CdLi$_5$ [P$\bar{6}$2m] was studied in PET-MAD-S 1.6 (machine-learned potential), where its VRH shear modulus G equals 10.86 GPa, its Young's modulus (Voigt–Reuss–Hill average) equals 27.47 GPa, its elastic stiffness c11 equals 36.39 GPa, its elastic stiffness c12 equals 15.17 GPa, its elastic stiffness c13 equals 6.72 GPa and its elastic stiffness c33 equals 45.38 GPa.
Within r²SCAN-L, MoIr$_3$Pt$_4$ [I4/mmm] is found to have a density of electronic states g(E) within roughly 0.2 eV on either side of the Fermi level of 1.206 states/eV per atom.